First-principles data

Within r²SCAN+SOC, W3TaMo2Al2 (Pmm2) is found to have a formation energy per atom of -0.2 eV atom⁻¹.
La2CuAuIn6 (Amm2) was studied in PBEsol, where its formation energy per atom equals -0.5 eV atom⁻¹.
Within HSE06, CrGe (P6/mmm) (remark: doubtful: it includes the strain energy of another functional's geometry) is found to have a formation energy per atom of 0.5 eV atom⁻¹.
Fe<sub>2</sub>P<sub>2</sub>O<sub>7</sub> (P2<sub>1</sub>/c) was studied in r²SCAN+rVV10, where its formation energy per atom equals -2.1 eV atom⁻¹.